First-principles data

crystal; symmetry; case; method; magnetic moment [μB/atom]
NaMnAsO4; #82; moments aligned ↑↑↓; DFT-HSE06; 0.24